ordered Zr<sub>0.25</sub>Ti<sub>0.75</sub>Mn<sub>2</sub> (P3m1, No. 156)
functional: r²SCAN
total magnetic moment per atom: 0.00 μ_B/atom

Au<sub>3</sub>Mn<sub>2</sub>Sb<sub>3</sub> (P6<sub>3</sub>cm, No. 185)
functional: r2SCAN+rVV10
remark: the magnetic order is undecided
total magnetic moment per atom: 1.09 μ_B/atom

Ca<sub>3</sub>Se<sub>4</sub> (P-3m1, No. 164)
functional: r²SCAN
total magnetic moment per atom: 0.00 μ_B/atom

Ni2HfZrS6 (R3m)
functional: r2SCAN+rVV10
total magnetic moment per atom: 0.00 μ_B/atom

SnFe<sub>7</sub>Nb<sub>4</sub> (P-3m1, No. 164)
functional: GGA-PBEsol
remark: the magnetic order is undecided
total magnetic moment per atom: 0.46 μ_B/atom

RhMnB (Amm2, No. 38)
functional: r²SCAN
remark: the magnetic order is undecided
total magnetic moment per atom: 0.52 μ_B/atom

Al<sub>2</sub>InMn (P4<sub>2</sub>/mnm, No. 136)
functional: r²SCAN
total magnetic moment per atom: 0.00 μ_B/atom

MnGaAlTe4 (P-1)
functional: r2SCAN+rVV10
total magnetic moment per atom: 0.00 μ_B/atom

AlPO<sub>4</sub>-20
functional: r2SCAN+rVV10
total magnetic moment per atom: 0.00 μ_B/atom

SnPtO (P-1, No. 2)
functional: r2SCAN+rVV10
total magnetic moment per atom: 0.00 μ_B/atom

CoFeV<sub>2</sub> (Fm-3m, No. 225)
functional: r2SCAN+rVV10
total magnetic moment per atom: 0.70 μ_B/atom

Ni<sub>3</sub>S<sub>4</sub> (Fd-3m, No. 227)
functional: r²SCAN
total magnetic moment per atom: 0.04 μ_B/atom

Sn<sub>2</sub>Cs<sub>2</sub>Se<sub>3</sub> (P2<sub>1</sub>3, No. 198)
functional: rev-vdW-DF2
total magnetic moment per atom: 0.00 μ_B/atom

InCr<sub>2</sub>As<sub>3</sub> (P1, No. 1)
functional: r2SCAN+rVV10
remark: the magnetic order is undecided
total magnetic moment per atom: 0.00 μ_B/atom

Nb3C (P21/m)
functional: r²SCAN
total magnetic moment per atom: 0.00 μ_B/atom

CuF (P3<sub>1</sub>21, No. 152)
functional: r²SCAN
total magnetic moment per atom: 0.00 μ_B/atom

Au<sub>5</sub>Ru<sub>3</sub> (Cmmm, No. 65)
functional: r²SCAN
total magnetic moment per atom: 0.00 μ_B/atom

AlGeBi (Pmm2, No. 25)
functional: r2SCAN+rVV10
total magnetic moment per atom: 0.00 μ_B/atom

RhMn<sub>2</sub>Ti (Cmcm, No. 63)
functional: r²SCAN
total magnetic moment per atom: 0.00 μ_B/atom

Zn<sub>2</sub>Lu<sub>2</sub>O<sub>5</sub> (Pca2<sub>1</sub>, No. 29)
functional: r²SCAN
total magnetic moment per atom: 0.00 μ_B/atom

CrVZr<sub>2</sub>As<sub>2</sub> (Immm, No. 71)
functional: r²SCAN
total magnetic moment per atom: 0.16 μ_B/atom

V<sub>6</sub>Ta<sub>2</sub>La<sub>3</sub>SrNa<sub>4</sub>O<sub>24</sub> (P1, No. 1)
functional: r²SCAN
total magnetic moment per atom: 0.17 μ_B/atom

Y<sub>2</sub>Sr<sub>3</sub>P<sub>4</sub> (C2/c, No. 15)
functional: r²SCAN
total magnetic moment per atom: 0.00 μ_B/atom

CaLa3Mg5 (P-6m2)
functional: r²SCAN
total magnetic moment per atom: 0.00 μ_B/atom

Ga<sub>8</sub>Si (Cmce, No. 64)
functional: r²SCAN
total magnetic moment per atom: 0.00 μ_B/atom

KLaNiN2 (C2/m)
functional: r²SCAN
remark: the magnetic order is undecided
total magnetic moment per atom: 0.06 μ_B/atom

AlSi<sub>6</sub> (P-3m1, No. 164)
functional: r²SCAN
total magnetic moment per atom: 0.00 μ_B/atom

Cu<sub>3</sub>GeO<sub>4</sub> (C2/m, No. 12)
functional: r²SCAN
remark: the magnetic order is undecided
total magnetic moment per atom: 0.12 μ_B/atom

Co<sub>2</sub>La<sub>2</sub>S<sub>5</sub> (Cmc2<sub>1</sub>, No. 36)
functional: r2SCAN+rVV10
total magnetic moment per atom: 0.00 μ_B/atom

Ru<sub>2</sub>P<sub>2</sub>S (Pnma, No. 62)
functional: r2SCAN+rVV10
remark: the magnetic order is undecided
total magnetic moment per atom: 0.00 μ_B/atom

AgGeF<sub>3</sub> (P2<sub>1</sub>/c, No. 14)
functional: r²SCAN
total magnetic moment per atom: 0.00 μ_B/atom

IrP<sub>2</sub>O<sub>5</sub> (C2, No. 5)
functional: r2SCAN+rVV10
total magnetic moment per atom: 0.00 μ_B/atom